DFT results

Formula  Case  Theory  Remark  Result
substrate-free HfO2 film 6 cation layers thick, cut parallel to the (-111) plane of the monoclinic P21/c crystal  Hf-site Gd doping at mid-thickness, 2 Gd and 1 vacant O site per 44 Å² of film, uncapped  r²SCAN+rVV10  not checked against measurements  solution energy relative to bixbyite Gd2O3 and monoclinic HfO2 0.816 eV per Gd; magnitude of the doping-induced change in the vacuum-level step 0.57 eV
T-phase (P42/nmc) Hf0.5Zr0.5O2 (101) film with 6 layers of metal ions and vacuum on both sides  indexed on a 3.6 × 3.6 × 5.2 Å cell, Hf and Zr in alternate planes, bare, doped with 2 Gd for Hf and 1 O vacancy per 45 Å² cell, dopants in the middle layers  PBEsol on r²SCAN+rVV10 geometries  not checked against measurements; the doped film is only metastable  solution energy relative to bixbyite Gd2O3 and monoclinic HfO2 -0.265 eV per Gd; magnitude of the doping-induced change in the vacuum-level step 0.43 eV
T-phase (P42/nmc) ZrO2 (101) film with 6 layers of metal ions and vacuum on both sides  indexed with a = 3.6 Å, b = 3.6 Å, c = 5.2 Å, no adsorbates, Gd-doped in the second cation layer, 2 Gd on Zr sites and 1 O vacancy per 45 Å² cell  PBEsol on r²SCAN+rVV10 geometries  not checked against measurements  solution energy relative to bixbyite Gd2O3 and monoclinic ZrO2 -0.630 eV per Gd; E_vac offset change vs. undoped film (dopant-side face − far face) -0.99 eV